First-principles data

| Formula | Symmetry | Functional | net magnetization [μB per atom] |
|---|---|---|---|
| C12H16Cl2CuN4O2 | P-1 | r2SCAN+rVV10 | 0.00 |
| Ba8CuIn2 | C2/m | r2SCAN meta-GGA | 0.00 |
| manganous sulfate | P-1 | r2SCAN+U | 0.00 |
| BaGa2PaBr8 | P2/m | r2SCAN+rVV10 | 0.08 |
| SrNiF5 | C2/c | r2SCAN+U | 0.00 |
| TlMnCrO6 | C2 | r2SCAN+U | 0.44 |
| C8H6CrO3 | P21/c | r2SCAN+rVV10 | 0.00 |
| PuAmO3 | Pnma | r2SCAN meta-GGA | 2.20 |
| Cs4Np3VS8 | R-3m | r2SCAN+rVV10 | 0.88 |
| LiCuF3 | Cc | r2SCAN meta-GGA | 0.00 |
| Y2CuAl | Amm2 | r2SCAN meta-GGA | 0.15 |
| vacancy-ordered double perovskite Rb2RuCl6 | - | r2SCAN+rVV10 | 0.22 |